DFT results

TiAgAl2 (P4mm), (110) surface, 4.2 Å film
functional: DFT (PBEsol)
surface energy σ: 1.40 J/m2

Zr4GeSi (P4/mcc), (101) surface, 8.3 Å film
functional: r2SCAN+SOC
remark: doubtful: it includes the strain energy of another functional's geometry
surface energy σ: 2.03 J/m2

Cu7Al3 (C2/m), (110) slab, 14.3 Å thick
functional: DFT (r2SCAN)
remark: doubtful: it includes the strain energy of another functional's geometry
surface energy σ: 1.74 J/m2

Ca3YZr2N6 (C2/m), (010) slab, 10.0 Å thick
functional: DFT (LDA)
remark: doubtful: it includes the strain energy of another functional's geometry
surface energy σ: 2.30 J/m2

Cs2HfCl4Br2 (C2/m), (100) surface, 6.4 Å film
functional: hybrid DFT (HSE06)
surface energy σ: 0.09 J/m2

LaAgOSe (P4/nmm), (100) slab, 10.2 Å thick
functional: r2SCAN+D4
surface energy σ: 1.05 J/m2

ScMoO2 (R-3m), (11-20) slab, 10.6 Å thick
functional: GAM
remark: doubtful: it includes the strain energy of another functional's geometry
surface energy σ: 0.14 J/m2

VGa2Al8 (P-1), (001) slab, 6.9 Å thick
functional: hybrid DFT (HSE06)
remark: doubtful: it includes the strain energy of another functional's geometry
surface energy σ: 0.97 J/m2

PbSnO3 (R-3c), (11-20) surface, 11.6 Å film
functional: DFT (r2SCAN)
surface energy σ: 1.23 J/m2

Hf3Au2CuAl3 (P-62m), (10-10) surface, 17.5 Å film
functional: r2SCAN+SOC
remark: doubtful: it includes the strain energy of another functional's geometry
surface energy σ: 2.05 J/m2

Ag4Al (I4/m), (101) slab, 10.2 Å thick
functional: DFT (r2SCAN)
surface energy σ: 1.14 J/m2

ordered Hg0.5Zn0.5S (Cm), (010) slab, 3.9 Å thick
functional: r2SCAN+SOC
remark: doubtful: it includes the strain energy of another functional's geometry
surface energy σ: 0.29 J/m2

ZrTaAlC (P63mc), (10-10) surface, 5.5 Å film
functional: hybrid DFT (HSE06)
remark: doubtful: it includes the strain energy of another functional's geometry
surface energy σ: 2.60 J/m2

Zr5Fe4Co (P4/mmm), (101) slab, 9.2 Å thick
functional: EAM (force field)
surface energy σ: 2.59 J/m2

Mn3Co7 (P4/mmm), (101) slab, 9.6 Å thick
functional: DFT (PBEsol)
remark: not the ground state; doubtful
surface energy σ: 3.19 J/m2

AgZn4 (I4/m), (110) slab, 4.3 Å thick
functional: DFT (r2SCAN)
surface energy σ: 1.06 J/m2